Calculated properties

We ran r²SCAN on C on N's site next to Li on Al's site in wurtzite AlN (P63mc) (charge -2, C3v symmetry, local vibrational mode: the only one, mostly of atoms other than the defect's C and Li, in a phonon gap) and found that its fraction of the mode's kinetic energy on a nearby N atom is 0.16, its mode kinetic energy fraction on N at 2.00 Å from the defect Li atom (higher value of 2 such neighbors) is 0.13, its fraction of the mode's kinetic energy on a nearby Al atom is 0.07, its kinetic energy distribution (KED) fraction for the more weakly contributing of 2 N atoms located 2.00 Å from the defect Li is 0.06, its proportion of the vibrational mode's kinetic energy localised on the carbon of the defect is 0.03 and its mode kinetic energy fraction on N at 1.99 Å from the defect's Li is 0.03.
We ran r2SCAN with half a core hole on the mean spectrum of 8 random O atoms in gallium zinc oxide (amorphous, 1 Ga per 5 Zn) (quenched sample no. 5, free of defects, convolved with a 1 eV broadening function, energies calibrated on the observed peak of ZnO) (remark: such values missed their lab check; a learned potential made the glass) and found that its O K-edge onset energy (σ = 0.25 Mb) is 532.21 eV, its O K-edge XAS centroid (528–548 eV) is 538.99 eV, its photon energy of the 1st of 2 absorption maxima at the oxygen K edge is 535.3 eV and its absorption peak position E_peak at the O K edge (peak 2 of 2) is 537.6 eV.
We ran rev-vdW-DF2 on the band of the Si-Cl stretch of Cl bonded to Si (2 modes per cell) at the reacting site after the step SiH2Cl2(g) → SiH2Cl* + Cl* (at two neighbouring top atoms (bare Si and bare Si)) on H/Si(111) (H-capped everywhere but the reacting site) (1.2 nm² supercell) (remark: not checked against measurements; the product may have lower forms) and found that its IR intensity per cell with the field normal to the surface is 26 km/mol.
We ran r2SCAN+rVV10 on a hexagonal wurtzite Al0.67Sc0.33N(0001) slab between the Ti-terminated (111) surfaces of two TiN electrodes shorted together (8 cation planes thick, ordered alloy with zigzag chains of the rarer cation, rock-salt TiN strained to fit the film, abrupt single-domain model, with W in place of the metal of the electrode's first plane at its top interface, polarized toward the top interface, at the interface that the polarization points away from) (remark: not checked against measurements; the electrode is strained by up to 5.6%; an electrode reconstructed) and found that its interface distance d from the film's terminal cations to the electrode's first atomic layer is 2.45 Å, its rumpling of the electrode's first atomic plane is 0.07 Å, its Bader charge per unit area of the electrode half nearer the interface is 5.89 e/nm², its average Bader charge of the film's outermost N atoms is -2.18 e and its largest outward offset of the film's N from its terminal cation layer is 0.87 Å.
When the band of the umbrella of CH3 bonded to Si (3 modes per cell) at the reacting site before the step O-SiMe3* + SiH2Cl2 → O-SiH2Cl* + SiMe3Cl (earlier: SiMe3(NMe2) binds at O-H and loses NMe2 as HNMe2) on (101)-oriented alpha-cristobalite SiO2 with 4.9 Q3 Si-OH surface sites per nm² (1.6 nm² supercell) is calculated with rev-vdW-DF2 (remark: not checked against measurements), the IR intensity per cell with the field normal to the surface is 17 km/mol.
When Be on Al's site in NbAl3 (I4/mmm) (the lowest of the inequivalent sites) is calculated with RPBE on r2SCAN geometries (remark: not checked against measurements), the Be impurity formation energy, referenced to bulk Be and bulk Al is 0.66 eV.
We ran HSE on interstitial H near the Si3N4/GaN interfaces on both polar faces (4.9 Å inside GaN from interface 2, where its N face (000-1) meets Si3N4, charge +1 geometry bonded to 1 N, charge -1 geometry bonded to 3 Ga) (remark: one site in one model; one charge is only metastable; this method missed its lab check) and found that its (+1/-1) charge transition level above the a-Si3N4 VBM is 2.98 eV and its energy from the +1/-1 transition level up to the amorphous Si3N4 CBM is 1.46 eV.
When GaEt3 adsorbed on Ge(100)-(2×1), with one OH and one H on each dimer, and every OH on the same side of the row (coverage 0.78 per nm², reacted: split into GaC4H11O (with OH from the surface, on O) and C2H5 (on Ge), 1 Ga-C bond opened) is calculated with rev-vdW-DF2//r2SCAN+rVV10 (remark: not checked against measurements; other products may be lower), the energy change on reactive adsorption of the gas-phase molecule (negative if exothermic) is -1.68 eV.
We ran r2SCAN ΔSCF on HSE06 geometries on an O atom (bonded to 2 Si at 1.61 to 1.65 Å with an angle of 148°; 2.2 Å from the defect's centre; 1.1 Å into the amorphous SiO2 from the Si/SiO2 interface at the channel's upper face) at an O vacancy (charge 0; 0.1 Å into the amorphous SiO2 from the Si/SiO2 interface at the channel's upper face) in a stack of HfO2/SiO2 on Si(001) (remark: atoms' shifts narrowly missed their lab check; one small model of the interface) and found that its O 1s XPS peak shift on the binding-energy scale, measured from the mean position inside the defect-free amorphous SiO2 covering the top of the channel is -0.60 eV.
We ran r2SCAN on r2SCAN+rVV10 geometries on the reaction Si-O + NH3 → Si-NH2 + H-O of one molecule with one Si-O bond in amorphous SiOₓ with x = 1.5 (modelled as Si44O66) (at one 1.63 Å bond picked as typical, with the attacked Si bonded to 4 O, and the leaving O to 2 Si at an angle of 156° to the bond) (remark: the same calculation in r2SCAN+rVV10 missed its lab check on reaction energies; the glass is a bond-switching model) and found that its E(product) − E(empty glass) − E(free molecule) is 1.22 eV.
When a V atom (in C6H14O3V; bonded to 3 O, and to O of the surface) of the adsorbed product of the step O-H* + VO(OiPr)3 → O-VO(OiPr)2* + iPrOH on hydroxylated α-Al2O3(0001) slab carrying 15.3 bridging OH groups per square nanometer of surface (adsorption density 0.73 nm⁻²) is calculated with r2SCAN ΔSCF on r2SCAN+rVV10 geometries (remark: its lab check passed, but had no case like this; its calibration, in a metal, may not carry over; the product may have lower forms; less sure, as electrons probably drifted into a level that the hole pulls down; less sure for a transition metal in a compound), the V 2p3/2 binding energy (referenced to the vacuum level of the adsorbate-free surface, calibrated to one measured line) is 521.23 eV.
When a C atom (bonded to O and S, and to O of the surface) of intact adsorbed COS on hydroxylated (-111) face of monoclinic-phase HfO2 bearing 2.3 terminal and 2.3 bridging OH groups per square nanometer (adsorption density 0.76 nm⁻²) is calculated with HSE06 ΔSCF on r2SCAN+rVV10 geometries (remark: not checked against measurements; at best metastable, as a reacted form is lower; less sure, as electrons probably drifted into a level that the hole pulls down), the C 1s core-level shift with respect to the C atom bound to O and S in gaseous COS is -1.56 eV.
When H2O2-mediated cleavage of the Zr–N bond in aqueous solution (O–O bond preserved, oxidised zirconium nitride surface modelled as a ZrF3-NH2 cluster) (3 extra explicit H2O, [etchant] = 1 M, incoming ligand coordinates to the metal first) is calculated with LC-ωPBE-D3(BJ)/SMD//B3LYP-D4 (remark: this method missed its lab check; the metal has fewer neighbors than in many solids, so may react far more easily than its film; the metal may hold too few waters; ωB97M-V's barriers on metals are below measured ones), the effective activation Gibbs energy at 25 °C (maximum rise above the lowest preceding minimum, reactants included) is 55.5 kJ mol⁻¹ and the common logarithm of the transition-state theory (TST) rate per bond per second in 1 molar etchant at 25 °C is 3.1.
We ran r2SCAN ΔSCF on r2SCAN+rVV10 geometries on a surface In atom (bonded to 3 P, and to N of the adsorbate; 0.3 Å below the adsorbate-free surface's top heavy atom; one of 2 alike) beside the adsorbed product of the step N2H4 → NHNH2* + H* (N2H4 dissociates at a bond to H) on pristine InP (110) facet (adsorption density 0.68 nm⁻²) (remark: its lab check passed, but had no case like this; its calibration, in a metal, may not carry over; the product may have lower forms) and found that its In 3d5/2 binding energy (referenced to the vacuum level of the adsorbate-free surface, calibrated to one measured line) is 449.10 eV.
When Mo(HCl)(NH)* dissociation to Mo(NH)* + HCl* on β-Mo2N(001) (Mo/N termination) is calculated with harmonic transition-state theory on r2SCAN+rVV10//rev-vdW-DF2 (remark: the same calculation in rev-vdW-DF2 missed its lab check on barriers; the program warned about an electronic state), the log10 of the reverse rate coefficient in s⁻¹ per surface site at 300 °C, for unit coverages of the reacting species is 10.0.
We ran r2SCAN on HSE06 geometries on the Zn_Ga-Be_Ga complex in wurtzite gallium nitride (charge -1, spin 1/2, about C1 symmetry, nucleus: Ga with 4 N at 1.95 to 1.97 Å, 4.59 Å from the atom with the most spin) (remark: the sign means little, as η is near 1) and found that its ⁶⁹Ga quadrupolar coupling constant C_Q is 5.98 MHz.